DFT results

| Formula | Symmetry | Method | Result |
|---|---|---|---|
| NaNpPo₂ | No. 166 | r2SCAN+rVV10 | effective hole mass parallel to the ab plane 0.26 m_0; hole effective mass along the c axis 2.7 m_0 |
| Tl₃Tm₂BiSe₆ | No. 12 | r2SCAN+rVV10 | mh at 3° to the (001) plane normal 0.21 m_0; hole effective mass at 3° from the a axis 0.49 m_0; b-axis hole effective mass 0.51 m_0 |
| C₄H₁₀N₁₀O₈P₂Zn₃ | No. 15 | r2SCAN+rVV10 | b-axis hole effective mass 4.3 m_0; hole effective mass at 12° from the a axis 5.2 m_0; mh at 12° to the (001) plane normal 12 m_0 |
| C12H11Br2NO4 | P-1 | r2SCAN+rVV10 | effective hole mass 8° away from the [11̄0] direction 3.2 m_0; effective hole mass 20° away from the [110] direction 6.8 m_0; mh* (8° from c) 39 m_0 |
| Li2PbGeBr6 | R3 | r2SCAN+rVV10 | effective hole mass parallel to the ab plane 1.4 m_0; hole effective mass along the c axis 1.3 m_0 |
| AgRu(SO₄)₂ | No. 12 | DFT (r2SCAN) | mh* (⊥ bc plane) 5.6 m_0; b-axis hole effective mass 8.2 m_0; hole effective mass along the c axis 35 m_0 |
| CsK₃Cd₂H₈ | No. 164 | DFT (r2SCAN) | effective hole mass parallel to the ab plane 3.0 m_0; hole effective mass along the c axis 5.7 m_0 |
| KEuMo2O8 | P-1 | DFT (r2SCAN) | hole effective mass at 3° from the a axis 4.6 m_0; hole effective mass at 8° from the normal to the ac plane 14 m_0; mh at 4° to the (001) plane normal 36 m_0 |